DFT results

## CuCrHfS4 (Cm, No. 8)
r2SCAN results
mean force-constant self-term for Cu: 72 N/m
mean force-constant self-term for Cr: 161 N/m
mean force-constant self-term for Hf: 173 N/m
mean force-constant self-term for S: 145 N/m

## Cd3O2S (Cc, No. 9)
r2SCAN results
mean force-constant self-term for Cd: 124 N/m
mean force-constant self-term for O: 148 N/m
mean force-constant self-term for S: 127 N/m

## YOF (P2_1/c, No. 14)
r2SCAN results
mean force-constant self-term for Y: 266 N/m
mean force-constant self-term for O: 192 N/m
mean force-constant self-term for F: 87 N/m

## BaTa2O6 (C2/m)
r2SCAN results
mean force-constant self-term for Ba: 96 N/m
mean force-constant self-term for Ta: 598 N/m
mean force-constant self-term for O: 238 N/m

## half-Heusler TaCoSn
r2SCAN results
mean force-constant self-term for Ta: 230 N/m
mean force-constant self-term for Co: 222 N/m
mean force-constant self-term for Sn: 219 N/m

## Mg2NiO3 (C2/m, No. 12)
r²SCAN+U results
mean force-constant self-term for Mg: 189 N/m
mean force-constant self-term for Ni: 206 N/m
mean force-constant self-term for O: 195 N/m

## Ba2PtHfO6 (Fm-3m, No. 225)
r2SCAN results
mean force-constant self-term for Ba: 114 N/m
mean force-constant self-term for Pt: 628 N/m
mean force-constant self-term for Hf: 361 N/m
mean force-constant self-term for O: 195 N/m

## Cu3FeS4 (P-43m)
r2SCAN results
mean force-constant self-term for Cu: 94 N/m
mean force-constant self-term for Fe: 213 N/m
mean force-constant self-term for S: 135 N/m

## K2CrCl5·H2O (Pnma, No. 62)
r²SCAN+U results
mean force-constant self-term for K: 23 N/m
mean force-constant self-term for Cr: 255 N/m
mean force-constant self-term for O: 594 N/m
mean force-constant self-term for H: 257 N/m
mean force-constant self-term for Cl: 68 N/m

## Ba2NdAlO5 (P2_1, No. 4)
r2SCAN results
mean force-constant self-term for Ba: 95 N/m
mean force-constant self-term for Nd: 224 N/m
mean force-constant self-term for Al: 440 N/m
mean force-constant self-term for O: 163 N/m

## Heusler Fe2TiSn
r2SCAN results
mean force-constant self-term for Fe: 137 N/m
mean force-constant self-term for Ti: 133 N/m
mean force-constant self-term for Sn: 189 N/m

## ordered Mg0.5Zn0.5V2O5 (Amm2, No. 38)
r²SCAN+U results
mean force-constant self-term for Mg: 156 N/m
mean force-constant self-term for Zn: 132 N/m
mean force-constant self-term for V: 575 N/m
mean force-constant self-term for O: 247 N/m